Calculated properties

| Formula | Space group | System | Functional | Result |
|---|---|---|---|---|
| CsCl-type CuZr | - | ε_biax = +3% in the (111) plane, all other strains zero | DFT-PBEsol | density of states within about 0.2 eV of the Fermi energy 1.436 states/eV per atom; average v_F 2.835 10⁵ m/s; energy difference ΔE with respect to the unstrained lattice 26.21 meV atom⁻¹; half-trace of the in-plane stress tensor (compression negative) 7.627 GPa |
| LaB2 | I4/mmm | on the lattice of LaC2 | DFT (LDA) | density of states within about 0.2 eV of the Fermi energy 0.430 states/eV per atom; average v_F 6.866 10⁵ m/s |